[HISS] interstitial H near the Si4O5N2/Si(001) interface, Δz = 0.9 Å into Si from interface 2, 1 N bonded in the +1 state, 1 Si in the -1 state (remark: one site in one model; shallow levels aren't counted; its depth differs with its charge): stable charge state q for E_F = E_V (Si) = 1 e, most stable charge state for a Fermi level at the Si conduction-band edge = -1 e